Q: What does AM05 give for Cs2CdSbH [P21/m]?
A: The energy of formation is -0.42 eV/atom.

Task: estimate the r²SCAN result for W substituting for Ti (13-fold site) in ZrTi3Ru2 [P4/mmm] (1 in 12).
Answer: lattice constant a 3.089 Å, lattice constant c 10.14 Å, mean distance from the doped site to its 13 nearest neighbours 2.917 Å and change in volume per atom -0.147 %

Task: estimate the HSE result for a (110) film of LaSc2Al3 (thickness ≈ 12 Å, indices referred to the ordered cell, Ga substituted for the outermost Al).
Answer: density of states within about 0.2 eV of the Fermi level 0.334 states/eV per atom

Q: What does r²SCAN give for the V_Si^{0} defect (site 4 of 5) in ordered Sn0.375Si0.625 [P3m1] (32-atom supercell)?
A: The mean outward shift of the defect site's first shell of neighbours is -0.488 Å and the largest shift of a host atom is 2.030 Å.